Calculated properties

Compound & Symmetry & Case & Theory & Remark & Result \\
\hline
Mn4AlGe & Pmc21 & Zn substituting for Al, 1 in 4 & DFT-HSE06 & - & density of states within about 0.4 eV of the Fermi level 0.355 states/eV per atom; spin polarisation near the Fermi level -28.00 %; net spin moment of the cell 64.58 μB; largest spin moment on one atom 4.230 μB \\
SrPtAl$_{2}$Si & I4mm & neutral $\mathrm{Pt_{Al}}$, 25-atom supercell & SG4 & - & density of states within about 0.4 eV of the Fermi level 0.359 states/eV per atom \\
MoSi2-type Ti$_{2}$Pd & I4/mmm & $\mathrm{Zr_{Ti}}$, 1 of 18 replaced & DFT-r2SCAN & - & density of states within about 0.4 eV of the Fermi level 0.698 states/eV per atom \\
Sc$_{2}$Rh$_{4}$ZnGe & C2/m & - & HISS & doubtful: the average over energy may be far from the value at the Fermi level itself, and can even change the other way & density of states within about 0.4 eV of the Fermi level 0.141 states/eV per atom \\
SrIr$_{2}$As$_{2}$ & I4/mmm & $\mathrm{Si_{As}}$, 1 of 10 replaced & DFT-HSE06 & - & density of states within about 0.4 eV of the Fermi level 0.311 states/eV per atom \\
Ti$_{2}$CrIr & P4/mmm & neutral $\mathrm{Ir_{Cr}}$, 32-atom supercell & r2SCAN+rVV10 & doubtful: the cells may be in different spin or electronic states, so their differences needn't come from the stated change & density of states within about 0.4 eV of the Fermi level 0.513 states/eV per atom; net spin moment of the cell 4.57 μB \\
Pd7Ge & Fm-3m & - & DFT-PBEsol & - & density of states within about 0.4 eV of the Fermi level 1.115 states/eV per atom \\
nickel monosilicide & Pmmn & $\mathrm{Al_{Si}}$, doped with 25% aluminum & WC & - & density of states within about 0.4 eV of the Fermi level 0.221 states/eV per atom \\
NiAg$_{4}$Al$_{5}$ & Pm & - & SG4 & - & density of states within about 0.4 eV of the Fermi level 0.278 states/eV per atom \\
TaNb$_{3}$W$_{2}$C$_{3}$ & P3m1 & neutral $\mathrm{V_{W}}$ (site 2 of 2), 36-atom supercell & DFT-r2SCAN & - & density of states within about 0.4 eV of the Fermi level 0.407 states/eV per atom \\
SrAg$_{2}$Si$_{2}$ & I4/mmm & neutral $\mathrm{V_{Si}}$, 25-atom supercell & DFT-PBEsol & - & density of states within about 0.4 eV of the Fermi level 0.352 states/eV per atom \\
Nb3Ge2 & P4/mbm & neutral Ge-on-Nb antisite (6-fold site), 30-atom cell & r2SCAN+rVV10 & - & density of states within about 0.4 eV of the Fermi level 0.480 states/eV per atom \\
Zr$_{2}$PdAu$_{3}$ & P4mm & - & WC & - & density of states within about 0.4 eV of the Fermi level 0.435 states/eV per atom \\
HfZr$_{2}$TaSe$_{8}$ & C2/m & neutral $\mathrm{V_{Se}}$ (site 1 of 4), 24-atom supercell & DFT-r2SCAN & - & density of states within about 0.4 eV of the Fermi level 0.306 states/eV per atom \\
Zr6RuIn & R-3 & neutral In interstitial, 32-atom cell & DFT-r2SCAN & - & density of states within about 0.4 eV of the Fermi level 0.929 states/eV per atom \\
SnSb3 & Pmm2 & neutral Sn vacancy, 32-atom cell & DFT (LDA) & - & density of states within about 0.4 eV of the Fermi level 0.405 states/eV per atom \\
Pd14AuBi & P4/mmm & neutral Au-on-Pd antisite (site 4 of 5), 32-atom cell & DFT-HSE06 & - & density of states within about 0.4 eV of the Fermi level 0.885 states/eV per atom \\
Zr$_{2}$PtSi$_{2}$ & C2/m & $\mathrm{Hf_{Zr}}$, 1 of 14 replaced & DFT-HSE06 & - & density of states within about 0.4 eV of the Fermi level 0.410 states/eV per atom \\
Mg$_{2}$RhAl$_{3}$ & P6$_{3}$/mmc & neutral $\mathrm{V_{Mg}}$, 36-atom supercell & DFT-PBEsol & - & density of states within about 0.4 eV of the Fermi level 0.419 states/eV per atom \\
MgLaPt & P31m & neutral Mg vacancy, 27-atom cell & DFT-PBEsol & - & density of states within about 0.4 eV of the Fermi level 0.712 states/eV per atom \\
Hf$_{3}$Zr$_{3}$FeBi$_{2}$ & P$\bar{6}$2m & $\mathrm{Ta_{Zr}}$, doped with 11.1% tantalum & DFT-HSE06 & - & density of states within about 0.4 eV of the Fermi level 0.467 states/eV per atom \\
D019 WIr$_{3}$ & - & $\mathrm{Pd_{Ir}}$, 1 of 18 replaced & DFT (LDA) & - & density of states within about 0.4 eV of the Fermi level 0.606 states/eV per atom \\
Hf$_{2}$Zr$_{3}$N$_{4}$ & P$\bar{3}$m1 & neutral $\mathrm{V_{Zr}}$ (3-fold site), 36-atom supercell & r2SCAN+SOC & - & density of states within about 0.4 eV of the Fermi level 0.415 states/eV per atom \\
CsCl-type VRu & - & - & EV93 & - & density of states within about 0.4 eV of the Fermi level 1.666 states/eV per atom \\